Calculated properties

According to rSCAN, Ba2SrCl6 (P-62m) has a CBM effective mass of 0.57 mₑ.

At the revTPSS level, Al<sub>4</sub>N<sub>5</sub>Y (I4/m) shows a CBM effective mass of 0.38 mₑ.

At the mBJ level, Al<sub>2</sub>N<sub>4</sub>ScY (Cmmm) shows a CBM effective mass of 0.37 mₑ.

According to GGA-PBE, Cd<sub>3</sub>Mg<sub>2</sub>SeTe<sub>4</sub> (Cm) has a CBM effective mass of 0.11 mₑ.

According to GGA-PBEsol, ordered CsCl<sub>0.5</sub>Br<sub>0.5</sub> (R-3m) has a CBM effective mass of 0.40 mₑ.

At the LDA level, an ultrathin sheet of InTe (P6<sub>3</sub>/mmc) (1-layer) shows a CBM effective mass of 0.14 mₑ.

According to GGA-PBE, WMoO6 (Pmn21) has a CBM effective mass of 0.76 mₑ.

According to r2SCAN+D4, an ultrathin sheet of β-GaSe (1-layer) has a CBM effective mass of 0.17 mₑ.

According to GGA-PBE, CaHf<sub>2</sub>O<sub>6</sub>Sr (I-42m) has a CBM effective mass of 0.82 mₑ.

According to GGA-PBEsol, ordered Al<sub>0.75</sub>Ga<sub>0.25</sub>H<sub>3</sub> (R-3m) has a CBM effective mass of 0.43 mₑ.

According to LDA, a sheet of MgSn3O4 (I4mm) (2 layers) has a CBM effective mass of 0.78 mₑ.

At the LDA level, Al2InB3N6 (P31m) shows a CBM effective mass of 0.61 mₑ.

At the revTPSS level, Yb4S3O (Pm-3m) shows a CBM effective mass of 0.35 mₑ.

At the LDA level, N<sub>4</sub>Na<sub>2</sub>PSb (I-4) shows a CBM effective mass of 0.42 mₑ.

At the PBE+D3(BJ) level, B<sub>8</sub>N<sub>5</sub>P<sub>3</sub> (Cm) shows a CBM effective mass of 0.42 mₑ.

According to GGA-PBE, Cs<sub>4</sub>I<sub>8</sub>InTl<sub>3</sub> (P-3m1) has a CBM effective mass of 0.40 mₑ.

According to PBE+D3(BJ), PbTe<sub>2</sub>Zn (P6<sub>3</sub>mc) has a CBM effective mass of 0.27 mₑ.

According to r²SCAN, Ge<sub>2</sub>SeSnTe<sub>2</sub> (P1) has a CBM effective mass of 0.21 mₑ.

At the PBE+D3(BJ) level, ordered Mg<sub>0.5</sub>Hg<sub>0.5</sub>I<sub>2</sub> (P2<sub>1</sub>/m) shows a CBM effective mass of 0.31 mₑ.

According to SCAN, NbO<sub>10</sub>SbTaV (Pm) has a CBM effective mass of 1.51 mₑ.

According to GFN1-xTB (tight binding), Mo<sub>4</sub>S<sub>5</sub>Se<sub>2</sub>Te (Pm) (remark: doubtful: it relaxed to a cell whose proportions differ from the given one's by over 8%) has a CBM effective mass of 0.93 mₑ.

At the LAK level, rhombohedral AlLaO<sub>3</sub> shows a CBM effective mass of 0.71 mₑ.

According to PBE+D3(BJ), Ge<sub>3</sub>N<sub>4</sub>O<sub>2</sub>Si (P1) has a CBM effective mass of 0.40 mₑ.

At the AM05+U level, ScLaBiFeO6 (R3) (remark: not the ground state; doubtful) shows a CBM effective mass of 2.41 mₑ.

According to LAK, AlAsGaInP<sub>2</sub> (Cm) (remark: doubtful) has a CBM effective mass of 0.21 mₑ.

According to r²SCAN, Si3GeO8 (C2) has a CBM effective mass of 0.57 mₑ.

At the LDA level, Br<sub>8</sub>TaY (P2) shows a CBM effective mass of 1.51 mₑ.

According to GGA-PBEsol, Li<sub>2</sub>Na<sub>2</sub>NbO<sub>12</sub>Ta<sub>3</sub> (R3) (remark: doubtful) has a CBM effective mass of 1.01 mₑ.

At the GGA-PBE level, CuAg3Br4 (P-43m) shows a CBM effective mass of 0.17 mₑ.

At the GGA-PBE level, GaInS<sub>3</sub> (R32) shows a CBM effective mass of 0.08 mₑ.

According to GGA-PBE, ordered GaP<sub>0.8</sub>As<sub>0.2</sub> (R3m) has a CBM effective mass of 0.08 mₑ.

At the PBE+D3(BJ) level, 3R-MoSe2 (R3m) shows a CBM effective mass of 0.56 mₑ. Experiment gives MoSe2 (P63/mmc) an electron mass of 0.8 m_e (monolayer).